Computed values

When monoclinic Ca2 Cr1 O6 Sb1 [No. 12] (spins up-up-down) is calculated with DFT (PBEsol), the ⟨d<sub>NN</sub>⟩ is 2.042 Å.

When CaSr3Pd [I4mm] (on the lattice of BaSr3Pd) is calculated with r2SCAN meta-GGA, the ⟨d<sub>NN</sub>⟩ is 2.983 Å and the mean first-shell distance at the Ca site is 2.856 Å.

We ran DFT (PBEsol) on orthorhombic Cu1 Nd1 Ni4 [No. 65] (on the lattice of NdNi4Si) and found that its ⟨d<sub>NN</sub>⟩ is 2.443 Å and its ⟨d⟩ from the Cu site to its 8 NNs is 2.403 Å.

When Sn3Cd3S2Te4 [Pm] (on the lattice of Sn3Ge3S2Te4) is calculated with DFT (PBEsol), the ⟨d<sub>NN</sub>⟩ is 2.837 Å and the mean first-shell distance at the Cd site is 2.928 Å.

We ran rev-vdW-DF2 on monoclinic Cl1 Co1 F1 [No. 11] (spins up-up-down-down) and found that its ⟨d<sub>NN</sub>⟩ is 2.122 Å.

When tetragonal In1 Nb1 Zn2 [No. 123] (on the lattice of NbZn2Al) is calculated with DFT (PBEsol), the ⟨d<sub>NN</sub>⟩ is 2.740 Å and the ⟨d⟩ from the In site to its 12 NNs is 2.757 Å.

We ran r2SCAN meta-GGA on tetragonal Ge1 Pt1 Sn2 Sr1 [No. 107] (on the lattice of SrNiSn2Ge) and found that its ⟨d<sub>NN</sub>⟩ is 2.684 Å and its ⟨d⟩ from the Pt site to its 5 NNs is 2.585 Å.

We ran DFT (PBEsol) on CdSn2Se2Te [Cmc21] (on the lattice of PbSn2Se2Te) and found that its ⟨d<sub>NN</sub>⟩ is 2.869 Å and its ⟨d⟩ from the Cd site to its 6 NNs is 3.043 Å.

When Sr3RuFe2O9 [P-3m1] (+1% biaxial strain in the (11-20) plane, other dimensions held) is calculated with r2SCAN meta-GGA, the ⟨d<sub>NN</sub>⟩ is 2.107 Å, the shortest center-to-vertex distance in the Sr coordination polyhedron is 2.750 Å and the distance from strontium to the furthest atom in its first coordination sphere is 2.800 Å.

We ran r2SCAN meta-GGA on orthorhombic Nb3 W3 Zr2 [No. 71] (+3.6% shear strain between [100] and [001]) and found that its ⟨d<sub>NN</sub>⟩ is 2.711 Å, its shortest center-to-vertex distance in the W coordination polyhedron is 2.686 Å and its distance from tungsten to the furthest atom in its first coordination sphere is 3.532 Å.

We ran DFT (PBEsol) on CoPd5 [P-6m2] (+1.6% biaxial strain in the (0001) plane, other dimensions held) and found that its ⟨d<sub>NN</sub>⟩ is 2.662 Å, its shortest center-to-vertex distance in the Co coordination polyhedron is 2.567 Å and its distance from cobalt to the furthest atom in its first coordination sphere is 2.756 Å.

We ran r2SCAN meta-GGA on hexagonal Ba1 Pb2 Rh3 [No. 191] (on the lattice of BaRh3Sn2) and found that its ⟨d<sub>NN</sub>⟩ is 2.790 Å and its ⟨d⟩ from the Pb site to its 6 NNs is 2.647 Å.

We ran HSE06 hybrid DFT on BaSiSb2O8 [C2/m] (on the lattice of BaSiP2O8) and found that its ⟨d<sub>NN</sub>⟩ is 1.850 Å and its ⟨d⟩ from the Sb site to its 4 NNs is 1.872 Å.

When La4RhAg2In [R-3m] (+3% biaxial strain in the (0001) plane, other dimensions held) is calculated with r2SCAN meta-GGA, the ⟨d<sub>NN</sub>⟩ is 3.131 Å, the shortest center-to-vertex distance in the Ag coordination polyhedron is 3.222 Å and the distance from silver to the furthest atom in its first coordination sphere is 4.070 Å.

When Mn5In [Cmmm] (+2% uniaxial strain along [010], other dimensions held) is calculated with DFT (PBEsol), the ⟨d<sub>NN</sub>⟩ is 2.425 Å, the shortest center-to-vertex distance in the Mn coordination polyhedron is 2.283 Å and the distance from manganese to the furthest atom in its first coordination sphere is 2.731 Å.

We ran HSE06 hybrid DFT on K2Au2TiSe4 [C222] (on the lattice of K2Ag2TiSe4) and found that its ⟨d<sub>NN</sub>⟩ is 2.709 Å and its ⟨d⟩ from the Au site to its 4 NNs is 2.638 Å.

We ran DFT (PBEsol) on monoclinic Ir2 Mn1 Nd2 [No. 12] (on the lattice of La2MnIr2) and found that its ⟨d<sub>NN</sub>⟩ is 2.737 Å and its ⟨d⟩ from the Nd site to its 15 NNs is 3.329 Å.

When rhombohedral In1 S2 Sb1 [No. 160] (+1.5% biaxial strain in the (0001) plane, other dimensions held) is calculated with r²SCAN+rVV10, the ⟨d<sub>NN</sub>⟩ is 2.786 Å, the shortest center-to-vertex distance in the Sb coordination polyhedron is 2.688 Å and the distance from antimony to the furthest atom in its first coordination sphere is 2.883 Å.

We ran r2SCAN meta-GGA on rhombohedral C1 Ge6 Si3 [No. 160] (+2.4% biaxial strain in the (0001) plane, other dimensions held) and found that its ⟨d<sub>NN</sub>⟩ is 2.318 Å, its shortest center-to-vertex distance in the C coordination polyhedron is 1.993 Å and its distance from carbon to the furthest atom in its first coordination sphere is 1.993 Å.

We ran r2SCAN meta-GGA on Ti2Ta3V3 [Immm] (on the lattice of Ti2Ta3Nb3) and found that its ⟨d<sub>NN</sub>⟩ is 2.788 Å and its ⟨d⟩ from the V site to its 8 NNs is 2.810 Å.

When triclinic ordered TiSe<sub>1.5</sub>Te<sub>0.25</sub>S<sub>0.25</sub> [No. 1] (on the lattice of Mo4Se6TeS) is calculated with r²SCAN+D3(BJ), the ⟨d<sub>NN</sub>⟩ is 2.454 Å and the ⟨d⟩ from the Ti site to its 8 NNs is 2.718 Å.

When CaCu4As2 [R-3m] (+2.4% shear strain between [11-20] and [1-100]) is calculated with r2SCAN meta-GGA, the ⟨d<sub>NN</sub>⟩ is 2.507 Å, the shortest center-to-vertex distance in the As coordination polyhedron is 2.426 Å and the distance from arsenic to the furthest atom in its first coordination sphere is 2.457 Å.

When rhombohedral Cs1 S2 Tm1 [No. 166] (+2% biaxial strain in the (0001) plane, other dimensions held) is calculated with DFT (PBEsol), the ⟨d<sub>NN</sub>⟩ is 2.932 Å, the shortest center-to-vertex distance in the Cs coordination polyhedron is 3.468 Å and the distance from cesium to the furthest atom in its first coordination sphere is 3.468 Å.

When monoclinic Pt3 Se8 Sn1 [No. 12] (+2.25% shear strain between [010] and [100]) is calculated with r²SCAN+D3(BJ), the ⟨d<sub>NN</sub>⟩ is 2.530 Å, the shortest center-to-vertex distance in the Se coordination polyhedron is 2.516 Å and the distance from selenium to the furthest atom in its first coordination sphere is 2.694 Å.

We ran HSE06 hybrid DFT on Cs2AgRhCl6 [Fm-3m] (on the lattice of Rb2AgRhCl6) and found that its ⟨d<sub>NN</sub>⟩ is 2.633 Å and its ⟨d⟩ from the Cs site to its 12 NNs is 3.582 Å.

We ran HSE06+D3 on monoclinic Sb1 Se2 [No. 12] (+2% biaxial strain in the (001) plane, other dimensions held) and found that its ⟨d<sub>NN</sub>⟩ is 2.505 Å and its shortest center-to-vertex distance in the Se coordination polyhedron is 2.360 Å.

We ran HSE06 hybrid DFT on YbLa2O4I [P4/mmm] (+3% biaxial strain in the (001) plane, other dimensions held) and found that its ⟨d<sub>NN</sub>⟩ is 2.509 Å, its shortest center-to-vertex distance in the I coordination polyhedron is 3.863 Å and its distance from iodine to the furthest atom in its first coordination sphere is 4.129 Å.

We ran r2SCAN meta-GGA on tetragonal Ir1 Ni2 Ta1 [No. 123] (on the lattice of TaCoNi2) and found that its ⟨d<sub>NN</sub>⟩ is 2.521 Å and its ⟨d⟩ from the Ir site to its 12 NNs is 2.561 Å.

We ran r2SCAN meta-GGA on hexagonal ordered SrAuP<sub>0.5</sub>As<sub>0.5</sub> [No. 187] (+2.4% uniaxial strain along [11-20], other dimensions held) and found that its ⟨d<sub>NN</sub>⟩ is 2.807 Å, its shortest center-to-vertex distance in the Sr coordination polyhedron is 3.290 Å and its distance from strontium to the furthest atom in its first coordination sphere is 3.387 Å.

When rhombohedral double perovskite Ba<sub>2</sub>BiTaO<sub>6</sub> (-2.4% uniaxial strain along [11-20], other dimensions held) is calculated with DFT (PBEsol) (remark: doubtful: the cells may differ in a second way, such as a distortion that only some of them made, so their differences needn't come from the stated change), the ⟨d<sub>NN</sub>⟩ is 2.147 Å, the shortest center-to-vertex distance in the Ta coordination polyhedron is 1.984 Å and the distance from tantalum to the furthest atom in its first coordination sphere is 1.989 Å.

We ran HSE06 hybrid DFT on monoclinic Mg1 O12 V5 [No. 5] (+2% uniaxial strain along [100], other dimensions held) and found that its ⟨d<sub>NN</sub>⟩ is 1.718 Å, its shortest center-to-vertex distance in the Mg coordination polyhedron is 2.075 Å and its distance from magnesium to the furthest atom in its first coordination sphere is 2.165 Å.

When monoclinic F1 Sc1 Se1 [No. 12] (on the lattice of InSeF) is calculated with r²SCAN+D3(BJ), the ⟨d<sub>NN</sub>⟩ is 2.250 Å and the mean first-shell distance at the Sc site is 2.083 Å.